First-principles data

Crystal	Space group	Case	Theory	Average DOS within approximately ±0.4 eV of the Fermi level [states/eV per atom]
hexagonal ZnWN2	P63mc	Ta substituting for W, 1 in 8	DFT (PBEsol)	0.083